First-principles data

When YZrMn₄Ge₄ in P4/mmm is calculated with r2SCAN, the V/N is 17 Å³/atom. We ran the study of a defect (r²SCAN, against HSE06's band edges) on Ga on Si's site in chalcopyrite ZnSiAs2 in I-42d and found that its defect formation energy at mid-gap under the most favorable growth conditions is -0.27 eV. We ran r2SCAN on ZrPt2In7 in I4/mmm and found that its net magnetic moment μ is 0.0 μB per atom. We ran RPBE on the (02-21) surface of InSnSb in P3m1 (remark: perhaps lowered by a distortion) and found that its E_surf is 0.2 J m-2. We ran r2SCAN on Ba3Ir2Ga in P21/c and found that its G-modulus is 13 GPa and its elastic modulus (E) is 34 GPa. When Cu3NbO4 in Pnma is calculated with r2SCAN, the V/N is 13 Å³/atom. When the (011̄2) surface plane of rhombohedral Sb is calculated with rev-vdW-DF2, the E_surf is 0.4 J m-2. We ran r2SCAN on the (131̄) surface plane of Hf₂Ni₇ in C2/m (spin polarisation off) and found that its E_surf is 2.5 J m-2. When AgScSe₂ in P3̄m1 is calculated with DD-RSH-CAM with spin-orbit coupling, the calculated DD-RSH-CAM minimum direct gap minus fundamental gap is 0.87 eV. When the (010) surface of Pt5In2 in Cccm is calculated with r2SCAN, the E_vac − EF is 4.7 eV. When the (401̄) surface plane of Cd₂Ge₂AsP₃ in C2 is calculated with r2SCAN, the E_surf is 0.7 J m-2. We ran the study of a defect (r²SCAN, against HSE06's band edges) on an O self-interstitial in Ca₃MgO₄ in Cmmm and found that its defect formation energy at mid-gap under the most favorable growth conditions is 1.60 eV and its interstitial E_f at EF = Eg/2 (elemental chemical potential) is 0.50 eV.